Relaxed structures from a DFT study of these cases:
- an N vacancy with added 2 H near the interface of Si2N2O on Si(001)
- an N vacancy near the interface of Si2N2O on Si(001)

They can include metastable forms and reference structures, such as a clean host or a free molecule. Learned potentials proposed many of the starting structures, and made any amorphous part.

A periodic cell (H10N49O25Si161, charge +2, net moment 1 μB), relaxed in r2SCAN:
245
Lattice="11.5491 0 0 0 11.5491 0 -0.0578 0.2343 28.0609" pbc="T T T"
O 7.379 7.49 0.101
N 11.331 0.231 0.155
N 3.504 3.349 0.365
Si 9.489 3.901 0.703
Si 6.544 11.48 0.65
Si 1.383 0.343 0.887
Si 5.109 3.704 0.915
Si 5.909 7.641 0.852
Si 1.373 7.786 0.899
Si 9.709 0.099 0.973
Si 10.482 7.814 0.989
Si 2.077 4.035 1.146
Si 1.899 9.82 2.049
Si 5.811 1.809 2.106
Si 9.625 5.869 2.071
Si 5.965 9.651 2.1
Si 5.599 5.719 2.181
Si 9.525 2.066 2.252
Si 9.763 9.679 2.255
Si 1.672 2.097 2.419
Si 1.926 5.997 2.365
Si 7.651 5.82 3.444
Si 3.901 9.77 3.378
Si 3.808 1.921 3.488
Si 7.622 1.991 3.59
Si 11.473 5.788 3.594
Si 7.788 9.632 3.569
Si 0.093 9.763 3.622
Si 11.357 2.053 3.746
Si 3.835 5.936 3.683
Si 3.831 0.054 4.895
Si 3.831 3.892 4.876
Si 7.666 3.946 4.903
Si 7.684 7.712 4.913
Si 11.53 7.776 4.921
Si 3.866 7.905 4.914
Si 7.696 11.589 4.922
Si 11.508 0.089 5.024
Si 11.471 3.965 5.057
Si 1.924 0.086 6.302
Si 5.755 0.075 6.267
Si 9.573 0.063 6.348
Si 1.924 3.908 6.277
Si 5.742 3.946 6.259
Si 9.535 3.95 6.348
Si 1.923 7.797 6.27
Si 5.767 7.815 6.298
Si 9.601 7.765 6.301
Si 5.756 2.021 7.627
Si 1.931 5.845 7.618
Si 5.73 5.859 7.643
Si 1.915 2.01 7.661
Si 9.572 2.011 7.684
Si 9.578 5.862 7.702
Si 1.895 9.709 7.657
Si 5.757 9.734 7.669
Si 9.571 9.687 7.693
Si 3.839 2.037 9.004
Si 7.648 2.023 9.039
Si 11.524 2.017 9.007
Si 0.005 5.822 8.991
Si 3.816 5.838 9.019
Si 7.638 5.861 9.043
Si 3.822 9.729 9.022
Si 11.526 9.705 9.023
Si 7.649 9.732 9.061
Si -0.003 7.744 10.336
Si 3.815 7.776 10.342
Si 3.825 0.136 10.371
Si 7.652 0.119 10.422
Si 11.524 0.103 10.368
Si -0.013 3.92 10.403
Si 3.805 3.925 10.418
Si 7.648 3.934 10.426
Si 7.623 7.792 10.388
Si 9.612 0.102 11.738
Si 1.902 0.176 11.73
Si 1.912 7.785 11.713
Si 5.691 7.764 11.747
Si 9.605 7.752 11.651
Si 5.712 0.134 11.781
Si 1.887 3.922 11.821
Si 5.714 3.919 11.8
Si 9.605 3.918 11.767
Si 5.651 9.713 13.05
Si 9.627 9.662 12.988
Si 1.899 9.767 12.982
Si 5.706 5.848 13.144
Si 1.91 5.893 13.127
Si 9.56 5.884 13.068
Si 5.72 2.03 13.231
Si 9.64 1.992 13.158
Si 1.881 2.013 13.255
Si 7.652 9.563 14.225
Si 0.015 9.817 14.333
Si 11.486 6.02 14.4
Si 3.717 9.764 14.437
Si 7.722 1.95 14.512
Si 7.653 5.798 14.466
Si 3.808 5.857 14.563
Si 3.801 2.004 14.677
Si 11.492 2.03 14.663
Si 7.653 11.397 15.603
Si 7.575 7.76 15.737
Si -0.003 7.99 15.745
Si 11.463 4.172 15.798
Si 3.703 7.864 15.81
Si 7.787 3.899 15.878
Si 11.462 11.515 15.958
Si 3.792 11.554 16.007
Si 3.804 3.977 16.061
Si 9.537 8.221 16.903
Si 5.848 10.717 16.919
Si 5.633 8.194 17.078
Si 5.888 3.668 17.226
Si 1.741 4.424 17.227
Si 9.373 11.139 17.165
Si 9.685 4.411 17.309
Si 1.819 7.822 17.274
Si 1.814 11.176 17.355
O 9.313 1.012 18.025
N 9.092 9.599 18.023
N 1.857 6.073 18.092
N 6.102 2.202 18.257
H 10.049 3.341 18.26
H 2.84 6.011 18.415
O 5.301 7.265 18.443
O 1.368 3.453 18.492
Si 9.736 6.563 18.45
N 6.322 4.698 18.614
Si 6.165 0.514 18.745
N 1.548 0.699 18.86
N 8.256 7.163 19.113
Si 1.757 9.28 19.296
H 0.831 11.699 19.345
Si 5.524 5.973 19.425
Si 8.869 1.474 19.505
Si 6.667 3.271 19.496
Si 8.316 8.871 19.456
Si 1.645 2.295 19.555
N 11.031 6.971 19.611
N 4.859 11.252 19.639
O 0.166 9.544 19.727
Si 3.294 0.309 19.781
Si 1.1 6.491 19.763
N 7.512 0.496 19.886
N 3.334 2.051 19.857
N 4.089 5.132 19.945
O 6.833 9.4 19.914
N 8.258 3.033 19.985
H 7.925 6.7 19.955
N 2.166 7.824 20.289
O 10.166 1.209 20.45
N 2.511 10.482 20.48
Si 4.123 3.395 20.609
Si 10.911 8.423 20.616
O 5.704 3.104 20.812
O 6.272 6.434 20.84
Si 5.533 10.001 20.752
N 1.346 5.273 20.854
N 9.306 8.856 20.876
N 0.808 2.51 21.055
Si 3.027 5.457 21.253
N 4.76 8.569 21.413
Si 7.503 0.335 21.602
Si 10.821 2.096 21.655
Si 8.414 3.276 21.711
O 10.023 3.519 21.838
Si 3.104 8.111 21.77
N 3.103 3.846 21.859
Si 1.381 3.896 21.888
N 6.048 11.113 21.993
H 7.643 4.433 22.14
Si 5.937 7.438 22.109
O 0.016 8.245 22.107
Si 2.392 10.72 22.161
N 8.74 10.985 22.321
Si 8.739 9.299 22.438
N 8.043 1.769 22.501
N 3.089 6.57 22.515
O 3.6 11.731 22.488
N 7.227 8.458 22.695
O 1.081 11.422 22.762
N 2.619 9.25 22.94
Si 5.075 0.31 23.16
N 10.758 1.41 23.243
N 5.156 2.016 23.346
Si 9.14 0.706 23.421
H 6.058 2.472 23.398
N 0.839 4.263 23.495
N 5.404 6.394 23.477
H 6.886 8.768 23.608
Si 11.14 8.081 23.686
Si 0.838 1.047 23.874
O 7.962 6.059 23.86
N 10.565 6.504 23.901
N 9.774 9.129 23.876
N 2.223 2.101 23.953
Si 3.796 5.973 24.005
Si 3.901 2.605 24.298
N 3.511 4.305 24.435
Si 11.344 5.124 24.457
Si 6.547 5.948 24.618
Si 2.233 9.364 24.598
Si 1.917 3.646 24.695
Si 9.236 5.957 24.803
N 0.913 8.226 24.799
N 5.29 11.348 24.768
H 1.852 10.717 24.874
N 8.51 11.539 24.896
N 9.896 4.365 25.013
H 5.145 10.394 25.074
O 6.556 4.438 25.204
Si 9.224 10.015 25.257
O 0.591 0.683 25.44
N 3.217 6.775 25.42
O 3.484 9.289 25.698
O 6.455 7.072 25.798
N 0.652 5.577 25.918
Si 1.518 7.01 25.876
Si 5.402 0.948 26.044
N 4.138 2.086 25.973
N 6.858 1.923 26.117
O 8.091 9.168 26.073
O 8.951 6.687 26.23
N 9.798 1.726 26.292
N 1.635 3.251 26.349
O 10.421 10.481 26.267
Si 8.261 0.964 26.352
Si 9.768 3.425 26.429
Si 10.987 0.468 26.523
Si 6.874 3.592 26.579
Si 7.724 7.691 26.602
Si 3.568 7.955 26.641
Si 2.954 2.445 27.152
N 8.369 3.859 27.346
Si 0.791 4.435 27.269
N 2 7.719 27.382
O 5.462 11.62 27.427
O 5.787 4.208 27.567
H 10.019 8.203 27.64
N 10.788 3.962 27.694
O 4.734 8.041 27.722
O 2.42 1.026 27.797
N 8.149 0.285 27.999

A periodic cell (H10N49O25Si161, charge +2, net moment 1 μB), relaxed in r2SCAN:
245
Lattice="11.5491 0 0 0 11.5491 0 -0.0578 0.2343 28.0609" pbc="T T T"
O 7.376 7.451 0.112
N 11.332 0.214 0.169
N 3.505 3.326 0.363
Si 9.487 3.893 0.71
Si 6.548 11.466 0.669
Si 1.383 0.322 0.903
Si 5.107 3.69 0.915
Si 5.91 7.624 0.865
Si 1.37 7.769 0.908
Si 9.71 0.094 0.988
Si 10.479 7.814 0.996
Si 2.081 4.02 1.141
Si 5.816 1.806 2.113
Si 9.623 5.869 2.072
Si 5.969 9.642 2.111
Si 1.902 9.809 2.056
Si 5.594 5.708 2.187
Si 9.527 2.065 2.259
Si 9.766 9.678 2.268
Si 1.674 2.09 2.422
Si 1.925 5.984 2.365
Si 7.651 5.832 3.443
Si 3.905 9.783 3.381
Si 3.81 1.933 3.49
Si 7.625 2.007 3.595
Si 11.472 5.797 3.593
Si 7.791 9.647 3.578
Si 0.099 9.776 3.629
Si 11.361 2.066 3.748
Si 3.832 5.948 3.683
Si 3.837 0.072 4.9
Si 7.702 0.06 4.929
Si 3.833 3.908 4.873
Si 7.671 3.965 4.902
Si 7.689 7.726 4.912
Si 11.537 7.789 4.917
Si 3.868 7.92 4.909
Si 11.515 0.107 5.03
Si 11.479 3.979 5.054
Si 1.931 0.12 6.307
Si 5.762 0.112 6.274
Si 1.931 3.939 6.275
Si 5.743 3.982 6.251
Si 9.544 3.982 6.338
Si 1.928 7.827 6.265
Si 5.77 7.848 6.288
Si 9.609 7.797 6.291
Si 9.579 0.098 6.353
Si 5.764 2.069 7.626
Si 1.942 5.879 7.61
Si 5.735 5.898 7.63
Si 1.926 2.049 7.664
Si 9.583 2.057 7.682
Si 9.595 5.896 7.685
Si 1.903 9.739 7.654
Si 9.581 9.718 7.687
Si 5.764 9.763 7.662
Si -0.015 2.076 9.007
Si 3.85 2.097 9.007
Si 7.659 2.105 9.034
Si 0.016 5.871 8.98
Si 3.824 5.888 9.01
Si 7.652 5.917 9.008
Si -0.015 9.746 9.018
Si 3.831 9.771 9.016
Si 7.657 9.773 9.05
Si 0.011 7.787 10.332
Si 3.825 7.821 10.339
Si -0.011 0.154 10.35
Si 3.843 0.184 10.353
Si 7.665 0.184 10.375
Si 0 3.985 10.403
Si 3.818 3.992 10.423
Si 7.663 4.03 10.423
Si 7.646 7.824 10.369
Si 9.618 7.798 11.647
Si 1.919 0.241 11.706
Si 5.745 0.208 11.741
Si 9.608 0.175 11.694
Si 1.921 7.843 11.712
Si 5.715 7.799 11.722
Si 1.896 4.009 11.826
Si 5.731 4.028 11.803
Si 9.619 4.03 11.769
Si 9.629 9.735 12.935
Si 1.919 9.835 12.96
Si 5.729 9.765 12.968
Si 9.622 2.075 13.093
Si 9.611 5.978 13.133
Si 1.896 2.086 13.223
Si 5.751 2.115 13.176
Si 5.692 5.94 13.201
Si 1.918 5.976 13.161
Si 7.687 9.598 14.214
Si 3.817 9.844 14.316
Si -0.005 9.945 14.267
Si 7.731 1.997 14.483
Si 7.668 5.853 14.491
Si -0.004 6.16 14.509
Si 3.848 2.133 14.604
Si 11.46 2.151 14.565
Si 3.772 5.969 14.654
Si 7.665 11.438 15.578
Si 11.398 0.137 15.846
Si 11.498 4.212 15.786
Si 7.635 7.811 15.771
Si 3.742 8.064 15.835
Si 0.088 8.233 15.806
Si 3.894 11.652 15.814
Si 7.756 3.923 15.873
Si 3.784 4.026 16.097
Si 9.62 8.333 16.941
Si 5.86 10.752 16.886
Si 1.862 11.409 17
Si 5.672 8.22 17.11
Si 1.937 9.032 17.138
Si 5.867 3.662 17.246
Si 9.677 4.406 17.248
Si 9.369 11.207 17.157
Si 1.707 4.351 17.315
H 2.109 6.625 17.639
O 9.27 1.077 18.004
N 1.616 5.89 18.141
N 9.112 9.671 18.064
N 6.079 2.19 18.276
H 10.014 3.417 18.288
Si 9.684 6.55 18.355
O 5.301 7.243 18.441
O 1.318 3.263 18.474
N 1.91 0.561 18.596
N 6.307 4.684 18.637
Si 6.145 0.49 18.743
N 8.251 7.196 19.043
Si 5.464 5.94 19.437
Si 8.837 1.457 19.506
Si 1.69 2.062 19.468
Si 6.647 3.253 19.519
Si 8.319 8.887 19.464
Si 1.745 9.203 19.529
N 4.856 11.139 19.597
Si 3.293 0.218 19.673
Si 1.179 6.331 19.739
O 0.113 9.337 19.742
H 7.808 6.7 19.813
N 10.944 6.745 19.831
N 7.492 0.464 19.883
O 6.834 9.36 19.943
N 3.353 1.941 19.965
N 8.246 3.014 19.995
N 4.091 5.058 20.029
N 2.14 7.707 20.327
O 10.114 1.124 20.446
H 10.623 6.041 20.508
N 2.492 10.439 20.515
Si 4.116 3.298 20.667
Si 10.863 8.346 20.734
O 5.713 3.051 20.848
O 6.282 6.417 20.825
Si 5.514 9.954 20.756
N 1.323 5.16 20.896
N 9.265 8.771 20.927
N 0.824 2.352 21.004
Si 3.011 5.351 21.312
N 4.738 8.512 21.427
Si 7.489 0.293 21.601
Si 10.834 1.992 21.619
Si 8.435 3.226 21.719
O 10.056 3.441 21.802
Si 3.098 8.02 21.813
Si 1.381 3.736 21.872
N 3.095 3.752 21.917
N 6.031 11.073 21.99
Si 5.925 7.385 22.116
H 7.706 4.4 22.177
O 0.01 8.191 22.177
Si 2.399 10.665 22.201
N 8.715 10.931 22.335
N 8.04 1.723 22.503
Si 8.697 9.252 22.486
N 3.061 6.488 22.556
O 3.599 11.64 22.585
N 7.191 8.416 22.735
O 1.072 11.345 22.786
N 2.591 9.172 22.956
Si 5.088 0.252 23.192
N 10.752 1.341 23.229
Si 9.133 0.659 23.424
N 5.152 1.96 23.369
H 6.047 2.43 23.406
N 0.812 4.156 23.484
N 5.394 6.333 23.481
H 6.827 8.73 23.637
Si 11.12 8.037 23.757
Si 0.826 0.986 23.879
O 7.965 6.029 23.873
N 10.562 6.449 23.907
N 9.75 9.082 23.915
N 2.213 2.034 23.971
Si 3.791 5.906 24.035
Si 3.887 2.547 24.31
Si 11.339 5.053 24.439
N 3.494 4.246 24.467
Si 6.545 5.909 24.622
Si 2.225 9.312 24.619
Si 1.896 3.582 24.705
Si 9.234 5.91 24.821
N 0.9 8.184 24.847
N 5.336 11.298 24.799
H 1.853 10.669 24.886
N 8.51 11.51 24.91
N 9.885 4.319 25.019
H 5.178 10.349 25.113
O 6.56 4.4 25.207
Si 9.207 9.985 25.29
O 0.574 0.623 25.444
N 3.223 6.729 25.442
O 3.481 9.245 25.711
O 6.452 7.032 25.804
N 0.668 5.51 25.894
Si 1.524 6.951 25.894
N 4.133 2.034 25.984
Si 5.408 0.912 26.062
N 6.857 1.896 26.134
O 8.068 9.14 26.096
O 8.955 6.661 26.239
N 9.798 1.696 26.306
O 10.402 10.446 26.302
Si 8.259 0.938 26.365
N 1.621 3.185 26.364
Si 9.764 3.391 26.444
Si 10.981 0.433 26.541
Si 6.873 3.566 26.589
Si 7.717 7.654 26.613
Si 3.568 7.914 26.658
Si 2.955 2.404 27.164
Si 0.792 4.389 27.268
N 8.367 3.836 27.357
N 2.001 7.667 27.398
O 5.462 11.598 27.452
O 5.784 4.197 27.567
H 10.011 8.203 27.649
N 10.783 3.944 27.7
O 4.736 8.022 27.733
O 2.431 0.986 27.819
N 8.15 0.268 28.015

A periodic cell (H10N49O25Si161, charge +3), relaxed in r2SCAN:
245
Lattice="11.5491 0 0 0 11.5491 0 -0.0578 0.2343 28.0609" pbc="T T T"
O 7.402 7.499 0.115
N 11.314 0.238 0.191
N 3.498 3.365 0.369
Si 9.489 3.896 0.712
Si 6.524 11.463 0.67
Si 1.38 0.347 0.908
Si 5.11 3.707 0.921
Si 5.936 7.627 0.892
Si 1.375 7.782 0.917
Si 9.69 0.089 1.012
Si 10.485 7.806 0.988
Si 2.068 4.036 1.163
Si 1.898 9.819 2.046
Si 5.799 1.802 2.092
Si 9.625 5.862 2.068
Si 5.963 9.641 2.113
Si 5.604 5.704 2.192
Si 9.511 2.059 2.256
Si 9.755 9.661 2.262
Si 1.66 2.094 2.427
Si 1.921 5.995 2.374
Si 7.654 5.804 3.449
Si 3.894 9.755 3.383
Si 3.799 1.914 3.486
Si 7.606 1.98 3.588
Si 11.467 5.776 3.598
Si 7.786 9.613 3.58
Si 0.089 9.748 3.623
Si 3.832 5.926 3.686
Si 11.344 2.045 3.75
Si 3.819 0.042 4.887
Si 3.823 3.879 4.866
Si 7.66 3.928 4.896
Si 7.675 7.694 4.914
Si 11.521 7.763 4.919
Si 3.858 7.891 4.913
Si 7.689 11.576 4.913
Si 11.498 0.075 5.017
Si 11.46 3.951 5.055
Si 5.731 3.932 6.245
Si 1.914 0.067 6.295
Si 5.747 0.053 6.256
Si 1.915 3.892 6.269
Si 9.523 3.933 6.344
Si 9.591 7.743 6.299
Si 1.913 7.777 6.269
Si 5.757 7.795 6.295
Si 9.563 11.591 6.339
Si 1.906 1.992 7.648
Si 5.746 2.004 7.602
Si 1.92 5.823 7.613
Si 5.714 5.836 7.629
Si 9.561 1.99 7.669
Si 9.561 5.839 7.698
Si 1.884 9.69 7.651
Si 5.747 9.713 7.66
Si 9.558 9.667 7.685
Si 3.833 2.013 8.983
Si 7.633 1.998 9.015
Si 11.511 1.992 8.991
Si -0.011 5.795 8.984
Si 3.807 5.811 9.01
Si 7.614 5.834 9.031
Si 3.814 9.704 9.015
Si 11.513 9.678 9.014
Si 7.638 9.705 9.054
Si -0.022 7.716 10.327
Si 3.809 7.745 10.331
Si 3.819 0.117 10.355
Si 7.627 0.102 10.4
Si 3.8 3.894 10.402
Si 7.629 3.901 10.408
Si 11.519 3.889 10.392
Si 7.602 7.758 10.376
Si 11.507 11.629 10.352
Si 9.58 7.707 11.64
Si 1.892 0.152 11.702
Si 1.902 7.743 11.688
Si 5.679 7.742 11.744
Si 9.583 11.635 11.705
Si 5.699 0.116 11.773
Si 1.878 3.875 11.794
Si 5.701 3.87 11.792
Si 9.581 3.879 11.751
Si 9.554 9.639 12.934
Si 1.889 9.732 12.934
Si 5.627 9.699 13.043
Si 9.606 1.96 13.144
Si 1.914 5.845 13.094
Si 5.738 5.807 13.115
Si 9.546 5.836 13.064
Si 1.866 1.976 13.241
Si 5.696 1.995 13.251
Si 7.615 9.563 14.238
Si 11.511 9.791 14.206
Si 11.5 5.892 14.384
Si 3.68 9.759 14.418
Si 7.705 1.929 14.526
Si 3.829 5.761 14.5
Si 7.656 5.76 14.485
Si 11.468 2.002 14.624
Si 3.762 1.961 14.693
Si 11.418 7.965 15.587
Si 7.572 11.385 15.644
Si 7.549 7.743 15.732
Si 3.794 7.803 15.702
Si 11.341 11.462 15.825
Si 7.827 3.87 15.909
Si -0.005 4.084 15.864
Si 3.698 11.511 16.046
Si 3.83 3.944 16.062
Si 1.774 7.449 16.771
Si 9.51 8.189 16.89
Si 5.76 10.69 16.959
Si 5.634 8.181 17.103
Si 9.331 11.133 17.145
Si 5.907 3.627 17.214
Si 9.748 4.386 17.346
Si 1.841 4.458 17.298
Si 1.601 11.342 17.306
N 1.705 6.15 17.941
N 9.174 9.583 18.034
O 9.365 0.981 18.069
O 1.639 9.83 18.137
N 6.091 2.154 18.273
H 10.073 3.352 18.357
Si 9.801 6.573 18.448
N 1.031 0.937 18.528
H 0.015 0.975 18.453
O 5.303 7.285 18.491
N 6.301 4.666 18.615
O 1.596 3.598 18.663
Si 6.147 0.47 18.787
N 8.352 7.162 19.181
Si 5.528 5.952 19.421
Si 8.855 1.477 19.523
Si 1.584 2.22 19.507
Si 6.623 3.241 19.507
N 11.14 7.153 19.531
H 3.14 7.973 19.52
Si 8.435 8.867 19.482
Si 1.144 6.483 19.562
Si 1.396 9.591 19.744
N 4.92 11.16 19.792
N 7.513 0.481 19.915
N 3.265 1.952 19.895
N 8.21 3.022 20.013
N 4.087 5.156 19.958
H 8 6.686 20.006
O 6.954 9.373 19.983
N 2.333 8.001 20.16
Si 3.578 0.366 20.408
O 10.126 1.229 20.504
Si 4.037 3.411 20.554
N 2.26 10.801 20.596
Si 11.062 8.494 20.658
O 5.605 3.052 20.784
N 1.342 5.419 20.823
O 6.302 6.409 20.831
Si 5.694 9.965 20.845
N 9.459 8.946 20.878
N 0.754 2.567 21.015
Si 3.024 5.49 21.25
N 4.851 8.567 21.458
Si 7.558 0.354 21.636
Si 10.801 2.142 21.679
Si 8.383 3.29 21.732
N 3.034 3.873 21.815
Si 1.319 3.971 21.816
O 9.987 3.561 21.851
Si 3.233 8.173 21.876
H 7.573 4.425 22.148
Si 6.032 7.393 22.122
N 6.127 11.104 22.093
O 3.668 0.283 22.222
O 0.149 8.233 22.15
Si 2.325 10.809 22.291
N 8.805 11.017 22.341
Si 8.834 9.333 22.442
N 8.04 1.786 22.543
N 3.111 6.618 22.512
N 7.332 8.434 22.665
N 2.722 9.352 22.995
O 1.077 11.431 22.998
Si 5.147 0.37 23.182
N 10.76 1.472 23.28
N 5.149 2.061 23.353
H 6.04 2.542 23.402
Si 9.15 0.736 23.473
N 0.841 4.305 23.453
N 5.441 6.396 23.479
H 7.07 8.629 23.635
Si 11.189 8.088 23.723
O 7.974 6.052 23.872
N 10.573 6.529 23.912
N 9.842 9.16 23.879
Si 0.81 1.153 23.985
N 2.232 2.136 23.962
Si 3.831 5.995 24.017
Si 3.902 2.637 24.341
N 3.525 4.335 24.399
Si 11.348 5.137 24.45
Si 6.566 5.929 24.643
Si 1.921 3.709 24.679
Si 2.271 9.39 24.694
Si 9.249 5.96 24.818
N 0.973 8.233 24.811
N 5.148 11.381 24.767
N 8.492 11.533 24.91
N 9.909 4.37 25.004
H 1.878 10.732 25.009
H 5.071 10.413 25.053
O 6.552 4.412 25.194
Si 9.244 10.024 25.27
N 3.255 6.784 25.424
O 0.602 0.749 25.526
O 3.543 9.278 25.741
O 6.474 7.057 25.811
N 0.681 5.576 25.892
Si 1.557 7.001 25.893
N 4.136 2.119 25.995
O 8.111 9.144 26.041
Si 5.373 0.96 26.082
N 6.839 1.909 26.12
O 8.965 6.675 26.244
N 9.779 1.726 26.286
N 1.649 3.285 26.329
O 10.443 10.498 26.261
Si 8.244 0.957 26.386
Si 9.762 3.428 26.427
Si 10.973 0.488 26.579
Si 6.866 3.582 26.591
Si 7.741 7.683 26.624
Si 3.602 7.935 26.684
Si 2.938 2.468 27.173
N 8.364 3.859 27.337
Si 0.791 4.441 27.278
N 2.026 7.701 27.394
O 5.452 11.589 27.42
O 5.773 4.213 27.557
H 10.031 8.207 27.636
N 10.784 3.968 27.679
O 4.77 8.011 27.744
O 2.396 1.044 27.791
N 8.135 0.273 28.008

A periodic cell (H10N49O25Si161, charge +3), relaxed in r2SCAN:
245
Lattice="11.5491 0 0 0 11.5491 0 -0.0578 0.2343 28.0609" pbc="T T T"
O 7.373 7.501 0.107
N 11.326 0.24 0.185
N 3.498 3.349 0.387
Si 9.492 3.918 0.716
Si 6.551 11.49 0.671
Si 1.381 0.346 0.898
Si 5.099 3.704 0.931
Si 5.909 7.643 0.858
Si 1.371 7.785 0.906
Si 9.706 0.102 0.986
Si 10.479 7.814 0.994
Si 2.071 4.039 1.155
Si 5.809 1.81 2.134
Si 9.626 5.874 2.09
Si 5.962 9.648 2.115
Si 1.898 9.814 2.061
Si 5.603 5.719 2.196
Si 9.524 2.072 2.265
Si 9.76 9.672 2.264
Si 1.677 2.099 2.436
Si 1.923 5.998 2.377
Si 3.898 9.754 3.381
Si 3.807 1.901 3.499
Si 7.651 5.807 3.452
Si 7.626 1.976 3.602
Si 11.473 5.777 3.602
Si 7.787 9.615 3.573
Si 0.093 9.746 3.627
Si 3.834 5.92 3.688
Si 11.358 2.031 3.752
Si 3.826 3.876 4.883
Si 7.664 3.933 4.911
Si 7.683 7.694 4.921
Si 11.528 7.759 4.93
Si 3.861 7.888 4.921
Si 3.827 11.58 4.903
Si 7.695 11.567 4.929
Si 11.507 0.067 5.032
Si 11.473 3.948 5.061
Si 1.923 0.052 6.305
Si 1.923 3.874 6.28
Si 5.74 3.915 6.258
Si 9.536 3.913 6.344
Si 9.599 7.736 6.302
Si 1.92 7.767 6.274
Si 5.765 7.785 6.296
Si 5.752 11.59 6.264
Si 9.572 11.577 6.347
Si 5.745 1.984 7.614
Si 1.926 5.813 7.618
Si 5.725 5.827 7.639
Si 1.911 1.974 7.659
Si 9.569 1.974 7.677
Si 9.577 5.826 7.694
Si 1.892 9.676 7.661
Si 5.752 9.7 7.666
Si 9.569 9.655 7.693
Si 3.838 1.991 8.995
Si 7.638 1.967 9.013
Si 11.52 1.971 8.997
Si -0.001 5.772 8.983
Si 3.815 5.79 9.014
Si 7.637 5.805 9.029
Si 3.821 9.685 9.019
Si 11.522 9.662 9.021
Si 7.646 9.685 9.052
Si -0.011 7.695 10.321
Si 3.813 7.728 10.332
Si 3.824 0.09 10.361
Si 3.8 3.873 10.407
Si 7.631 3.865 10.396
Si 11.526 3.868 10.39
Si 7.626 7.738 10.365
Si 7.64 11.624 10.404
Si 11.517 11.61 10.36
Si 9.6 7.69 11.638
Si 1.901 0.128 11.713
Si 9.582 3.834 11.731
Si 1.904 7.719 11.692
Si 5.701 7.69 11.723
Si 9.596 11.602 11.717
Si 5.713 3.849 11.785
Si 1.882 3.86 11.801
Si 5.71 11.631 11.773
Si 1.894 9.708 12.94
Si 9.511 5.79 13.01
Si 5.668 9.642 13.011
Si 9.613 9.616 12.958
Si 1.903 5.824 13.102
Si 5.712 5.775 13.12
Si 9.62 1.93 13.151
Si 1.878 1.956 13.244
Si 5.717 1.97 13.232
Si 7.655 9.507 14.218
Si 11.433 5.87 14.312
Si 0.012 9.762 14.291
Si 3.727 9.652 14.367
Si 7.717 1.912 14.527
Si 7.647 5.734 14.465
Si 3.818 5.755 14.528
Si 3.79 1.964 14.68
Si 11.489 1.982 14.65
Si 11.417 7.859 15.563
Si 7.657 11.345 15.59
Si 7.552 7.707 15.729
Si 11.496 4.096 15.81
Si 3.722 7.761 15.754
Si 7.797 3.859 15.904
Si 3.855 11.433 15.905
Si 11.409 11.451 15.941
Si 3.79 3.93 16.09
Si 1.702 7.455 16.945
Si 9.514 8.169 16.892
Si 5.871 10.676 16.932
Si 5.618 8.158 17.078
Si 5.883 3.655 17.248
Si 9.353 11.098 17.188
Si 1.855 11.466 17.24
Si 9.716 4.381 17.32
Si 1.745 4.453 17.305
H 1.411 8.497 17.941
O 9.309 0.98 18.021
N 1.629 6.055 17.997
N 9.096 9.555 18.026
H 2.107 10.033 18.25
N 6.092 2.196 18.284
H 10.073 3.308 18.267
O 1.385 3.456 18.54
Si 9.769 6.551 18.468
O 5.321 7.276 18.455
N 6.309 4.698 18.622
N 1.952 0.801 18.663
Si 6.181 0.509 18.753
N 8.275 7.137 19.117
Si 5.523 5.985 19.444
Si 8.885 1.476 19.503
Si 6.666 3.278 19.518
Si 8.31 8.839 19.479
Si 1.735 2.272 19.553
Si 1.136 6.518 19.643
N 11.046 7.026 19.614
N 4.87 11.236 19.623
Si 1.705 9.511 19.715
Si 3.354 0.414 19.762
N 7.527 0.496 19.888
O 6.835 9.405 19.919
O 0.105 9.627 19.865
N 3.4 2.107 20.039
N 8.268 3.036 19.971
N 4.129 5.159 20.023
H 7.942 6.666 19.954
N 2.17 7.941 20.263
O 10.172 1.216 20.454
N 2.507 10.706 20.625
Si 4.162 3.46 20.727
Si 10.877 8.401 20.671
N 1.364 5.345 20.813
O 6.296 6.486 20.842
Si 5.548 10.029 20.767
O 5.753 3.155 20.871
N 9.272 8.825 20.917
N 0.836 2.527 21.038
Si 3.022 5.509 21.266
N 4.76 8.612 21.436
Si 7.518 0.362 21.606
Si 10.852 2.111 21.637
Si 8.442 3.297 21.696
O 10.052 3.538 21.81
Si 3.115 8.163 21.803
N 3.087 3.929 21.925
Si 1.368 3.952 21.852
N 6.051 11.159 22
H 7.693 4.469 22.125
Si 5.939 7.467 22.119
O 0.015 8.243 22.142
Si 2.432 10.829 22.309
N 8.748 11.006 22.335
N 8.058 1.796 22.498
N 3.068 6.629 22.527
Si 8.724 9.321 22.47
O 3.635 0.227 22.716
N 7.204 8.502 22.729
O 1.08 11.46 22.866
N 2.612 9.296 22.972
Si 5.154 0.353 23.231
N 10.761 1.46 23.251
Si 9.154 0.74 23.422
N 5.193 2.065 23.401
H 6.073 2.56 23.454
N 0.833 4.308 23.482
N 5.394 6.414 23.475
H 6.825 8.855 23.611
Si 11.13 8.1 23.717
Si 0.826 1.121 23.918
O 7.951 6.081 23.866
N 10.549 6.527 23.923
N 9.769 9.152 23.901
N 2.218 2.156 23.981
Si 3.788 6.006 24.007
Si 3.896 2.636 24.319
N 3.52 4.345 24.472
Si 11.33 5.142 24.454
Si 6.536 5.981 24.623
Si 2.222 9.384 24.637
Si 1.916 3.706 24.697
Si 9.221 5.975 24.814
N 0.905 8.242 24.825
N 5.41 11.371 24.824
H 1.818 10.724 24.945
N 8.531 11.578 24.908
N 9.885 4.384 25.025
H 5.227 10.421 25.121
O 6.556 4.479 25.235
Si 9.228 10.046 25.275
N 3.213 6.808 25.425
O 0.59 0.742 25.482
O 3.485 9.319 25.73
O 6.442 7.121 25.792
N 0.655 5.585 25.916
Si 1.517 7.022 25.883
N 4.135 2.094 25.99
Si 5.417 0.983 26.082
O 8.096 9.206 26.102
N 6.866 1.96 26.158
O 8.933 6.707 26.239
N 9.796 1.756 26.336
O 10.426 10.508 26.29
Si 8.263 0.991 26.364
N 1.64 3.278 26.358
Si 9.766 3.454 26.446
Si 10.982 0.496 26.548
Si 6.878 3.63 26.603
Si 7.715 7.722 26.603
Si 3.565 7.973 26.653
Si 2.944 2.455 27.156
Si 0.792 4.453 27.273
N 8.371 3.898 27.371
N 1.997 7.722 27.396
O 5.447 11.664 27.475
O 5.782 4.225 27.594
H 10.02 8.192 27.644
N 10.79 3.988 27.711
O 4.723 8.042 27.746
O 2.409 1.038 27.811
N 8.149 0.294 28.018
